First-principles data

At the optB88-vdW//r2SCAN+rVV10 level, the reaction O-[C5H13O2Si]* + Hf(NMe2)4 → O-Hf(NMe2)3* + [C5H13O2Si]NMe2 (Hf(NMe2)4 = tetrakis(dimethylamido)hafnium) at a full inhibitor layer of trimethoxy(propyl)silane (bound by Si(nPr)(OMe)3 + H* → SiC5H13O2* + CH4O; 1.6 per nm²) on non-crystalline Ta2O5 with 4.7 surface OH groups per square nanometer (1.27 nm² cell) (remark: not checked against measurements; one patch of a glass that a learned potential made; other bonds change too; the separated products may be too high; the slab has a lower form) shows a reaction energy (from the separated reactants to the separated products) of 0.02 eV.